According to DFT-r2SCAN, SrTe3O8 [P4_2/m, tetragonal] has a ρ of 6.21 g/cc, an energy relative to competing phases of -26 meV atom⁻¹ and a cohesive energy of the solid of 4.15 eV per atom.
According to DFT-r2SCAN, MgHgSeS [P3m1, trigonal] (temperature: 900, carriers: holes, doping: 19) has an AMSET hole mobility along the second-best axis at 900 K of 3 cm²/(V s), a fraction of hole scattering due to polar phonons in the pure crystal at 900 K of 96 %, a polar optical phonon scattering rate of holes in the pure crystal at 900 K of 541.1 per ps, a μh (p = 10¹⁹ cm⁻³, 900 K, AMSET) of 2 cm²/(V s), an electrical conductivity σ computed with AMSET for 10¹⁹ cm⁻³ hole doping at 900 K of 3 S/cm and a maximum p-type power factor along the best axis at 900 K from AMSET of 10.9 μW/(cm K²).
According to DFT-r2SCAN, Ti4N5 [I4/m, tetragonal] (species: O2) has a negative of the reaction energy for O2 uptake of 6.00 eV per molecule and an O2 mass uptake (step 1) of 48.9 %.
According to DFT-r2SCAN, Ti5Nb5Ge6 [Amm2, orthorhombic] has a bulk modulus of 152 GPa.
At the DFT-r2SCAN level, Cr5Se6S2 [C2/m, monoclinic] shows a net magnetization of 1.08 μB per atom.
According to Boltzmann equation in r2SCAN+U, CuCrO4 (copper(II) chromate) [P-1, triclinic] has a proportion of κ_lat due to intermode phonon tunnelling at 300 K (Boltzmann transport, r²SCAN+U) of 6.28 % and an average frequency-normalised phonon broadening at 300 K from r2SCAN+U Boltzmann transport calculations of 2.33 %.
At the r2SCAN+rVV10 level, gamma-Sr2GeSe4 shows an elastic shear modulus of 18 GPa and a tensile modulus of 45 GPa.
According to r2SCAN+rVV10, from the Fermi surface, SrGaGe [P6_3/mmc, hexagonal] has a direction-averaged plasma frequency of 2.81 eV.